[DFT (r2SCAN)] Zr2AgGa (space group Pmm2, #25): calculated energy band gap = 0.00 eV
[hybrid DFT (HSE06)] LiTlBr2 (space group Cmcm, #63): V/N = 30.7 A^3/atom